DFT results

hybrid DFT (HSE06) run on SrMnAs2 (strontium manganese arsenide) in I4/mmm, at p = 1.5 GPa finished: max. atomic spin moment ms = 3.899 Bohr magnetons
DFT (r2SCAN) run on intermetallic La3Al2In4 in C2/m finished: calculated bandgap energy = 0.00 eV
DFT (PBEsol) run on silver(I) dicyanamide (AgC2N3) in Pnma, (100) in-plane biaxial strain of -1.2% (remark: doubtful) finished: CBM effective mass = 0.66 m_0
hybrid DFT (HSE06) run on LaPd6As (lanthanum palladium arsenide) in P4/mmm finished: calculated bandgap energy = 0.00 eV
PET-OMAD-S (machine-learned potential) run on ordered NaSbSe0.5S1.5 in C2/m finished: V/N = 23.2 A^3/atom
DFT (PBEsol) run on Hf4NbCrN6 (hafnium niobium chromium nitride) in Amm2 finished: DOS near EF (about ±0.4 eV) = 0.402 states/eV per atom, G_Hill = 138.5 GPa, modulus of elasticity (Hill average) = 351.1 GPa, Poisson's ratio (Hill) = 0.267, polycrystalline longitudinal sound velocity = 6.058 km s⁻¹, polycrystalline transverse sound velocity = 3.415 km s⁻¹
hybrid DFT (HSE06) run on ordered In0.2Ga0.2Al0.6Sb in Cm, +1.6% (001) biaxial strain, out-of-plane dimension fixed finished: calculated bandgap energy = 1.12 eV
DFT-LDA run on LaNd2SnO (lanthanum neodymium tin oxide) in P4/mmm, (001) in-plane biaxial strain of +2% finished: total magnetic moment per atom = 1.55 μB/atom